Compound  Space group  System  Functional  Result
lithium cesium chromate (CsLiCrO4)  F-43m, no. 216  +1.5% biaxial strain in the (111) plane  PET-MAD-S 1.6 (machine-learned potential)  energy difference ΔE with respect to the unstrained lattice 1.692 meV/atom; average in-plane stress (σxx + σyy)/2 (tensile > 0) 0.993 GPa
Mo2SSe3  -  sheet, -3% uniaxial strain along a shortest lattice vector  MACE-MPA-0 (machine-learned potential)  energy difference ΔE with respect to the unstrained lattice 11.29 meV/atom; in-plane uniaxial stress (+ tensile, − compressive) -4.004 N/m
lead metaantimonate (PbSb2O6)  P-31m, no. 162  +0.5% biaxial strain in the (11-20) plane  PET-MAD-S 1.6 (machine-learned potential)  energy difference ΔE with respect to the unstrained lattice 0.382 meV/atom; average in-plane stress (σxx + σyy)/2 (tensile > 0) 0.801 GPa
molybdenum(IV) selenide (MoSe2)  -  2D sheet, +1% biaxial strain in its plane  PBEsol  energy difference ΔE with respect to the unstrained lattice 2.541 meV/atom; avg. in-plane σ2D (tension > 0) 1.396 N/m
GeSi5N8  Pm, no. 6  +1.5% uniaxial strain along [010]  GFN1-xTB (tight binding)  energy difference ΔE with respect to the unstrained lattice 2.483 meV/atom; uniaxial stress (+ tensile, − compressive) 4.559 GPa
α-Ti  P63/mmc  -1.6% biaxial strain in the (0001) plane  SevenNet-0 (machine-learned potential)  energy difference ΔE with respect to the unstrained lattice 1.887 meV/atom; average in-plane stress (σxx + σyy)/2 (tensile > 0) -1.015 GPa
B5NP4  Cm, no. 8  -1% uniaxial strain along [010]  PET-OMat-S (machine-learned potential)  energy difference ΔE with respect to the unstrained lattice 1.188 meV/atom; uniaxial stress (+ tensile, − compressive) -3.704 GPa
LaLuO3  P3m1  +1.2% biaxial strain in the (0001) plane  PBE+D3(BJ)  energy difference ΔE with respect to the unstrained lattice 3.262 meV/atom; average in-plane stress (σxx + σyy)/2 (tensile > 0) 3.055 GPa
CdZnTe2  Pmn21, no. 31  +1% biaxial strain in the (001) plane  MACE-MPA-0 (machine-learned potential)  energy difference ΔE with respect to the unstrained lattice 1.639 meV/atom; average in-plane stress (σxx + σyy)/2 (tensile > 0) 0.781 GPa
Hf2TiSe6  R-3  -1.2% uniaxial strain along [11-20]  PBE+D3(BJ)  energy difference ΔE with respect to the unstrained lattice 1.192 meV/atom; uniaxial stress (+ tensile, − compressive) -1.259 GPa
Ga4TeSe2S  P3m1, no. 156  -1.5% biaxial strain in the (0001) plane  LDA  energy difference ΔE with respect to the unstrained lattice 3.924 meV/atom; average in-plane stress (σxx + σyy)/2 (tensile > 0) -1.772 GPa
SrCaHfAlO6  F-43m, no. 216  -4.5% biaxial strain in the (001) plane  MACE-MPA-0 (machine-learned potential)  energy difference ΔE with respect to the unstrained lattice 52.49 meV/atom; average in-plane stress (σxx + σyy)/2 (tensile > 0) -16.50 GPa
PtNi4Zn5  C2/m  +1.5% uniaxial strain along [100]  PET-OMat-S (machine-learned potential)  energy difference ΔE with respect to the unstrained lattice 0.965 meV/atom; uniaxial stress (+ tensile, − compressive) 1.670 GPa
GaIn5N6  P3m1, no. 156  +2.4% uniaxial strain along [0001]  GFN1-xTB (tight binding)  energy difference ΔE with respect to the unstrained lattice 3.220 meV/atom; uniaxial stress (+ tensile, − compressive) 2.644 GPa
In4AsN3  P-43m  +2.25% uniaxial strain along [111], other dimensions held  SCAN  energy difference ΔE with respect to the unstrained lattice 3.612 meV/atom; uniaxial stress (+ tensile, − compressive) 3.763 GPa
ScInAlN3  P3m1, no. 156  -2.25% biaxial strain in the (10-10) plane, other dimensions held  MACE-MPA-0 (machine-learned potential)  energy difference ΔE with respect to the unstrained lattice 18.36 meV/atom; average in-plane stress (σxx + σyy)/2 (tensile > 0) -12.63 GPa